At the DD-r²SCANH level, CaZrSO₆ in P312, No. 149 shows a calculated smallest direct gap of 5.266 eV.